1. orthorhombic PbMgSeTe (Pmn2₁): DFT (LDA) (remark: doubtful: it includes the strain energy of another functional's geometry) formation energy -0.68 eV per atom
2. orthorhombic HgScAu (Cmcm): MACE-MPA-0 (machine-learned potential) formation energy -0.56 eV per atom
3. rhombohedral Ga₃Al₄P₆As (R3m): DFT (PBEsol) formation energy -0.48 eV per atom
4. orthorhombic TaRhCu₂Ni₂ (Imm2): optB88-vdW (remark: doubtful: it includes the strain energy of another functional's geometry) formation energy -0.18 eV per atom
5. MgRh6Ni (C2/m): DFT (PBEsol) formation energy -0.08 eV per atom
6. tetragonal Rb₂VBr₅ (I4mm): DFT (PBEsol) formation energy -1.42 eV per atom
7. rhombohedral Sc₂SbSe (R-3m): DFT (LDA) (remark: doubtful: it includes the strain energy of another functional's geometry) formation energy -1.39 eV per atom
8. orthorhombic Ta₅VIrSb (Pmm2): hybrid DFT (HSE06) formation energy -0.31 eV per atom
9. La3Rh2ZnGa2 (Imm2): PET-OMat-S (machine-learned potential) formation energy -0.62 eV per atom
10. Cu3TaS3Te (R3m): DFT (LDA) formation energy -0.59 eV per atom
11. tetragonal Ca₂ScNbO₆ (P4/mmm): MS2 (remark: doubtful: it includes the strain energy of another functional's geometry) formation energy -3.07 eV per atom
12. hexagonal Mg₇In (P-6m2): vdW-DF2 formation energy -0.01 eV per atom
13. Zr2TiGe (Cmcm): DFT (r2SCAN) formation energy -0.39 eV per atom
14. tetragonal TaRh (P4/mmm): DFT (PBEsol) formation energy -0.48 eV per atom
15. Sn2InTe4 (P2/m): hybrid DFT (HSE06) formation energy -0.22 eV per atom
16. trigonal NbSi₇C₈ (P3m1): DFT (r2SCAN) formation energy -0.25 eV per atom
17. triclinic C₁₀H₁₂N₂ (P-1): MS-PBEl (remark: doubtful: it includes the strain energy of another functional's geometry) formation energy -0.09 eV per atom
18. monoclinic Hf₂InTe₄ (P2/m): optB88-vdW (remark: doubtful: it includes the strain energy of another functional's geometry) formation energy -0.70 eV per atom
19. tetragonal HfTi₄N₅ (I4/mmm): hybrid DFT (HSE06) formation energy -1.79 eV per atom
20. C10H6As4S4 (Fmmm): r²SCAN+D3(BJ)-ATM formation energy 0.22 eV per atom
21. monoclinic Be₂Ge₂P₃Sb (C2): DFT (LDA) formation energy -0.17 eV per atom
22. tetragonal Sr₃AsClBr₂ (P4/mmm): MACE-MPA-0 (machine-learned potential) formation energy -1.99 eV per atom
23. monoclinic In₄P₂BiSb (Pm), Pm chemical order, 50% hetero-pairs: LAK (remark: doubtful: it includes the strain energy of another functional's geometry) formation energy -0.26 eV per atom
24. Ni2AgCuIn8 (P422): rVV10 (remark: doubtful: it includes the strain energy of another functional's geometry) formation energy -0.02 eV per atom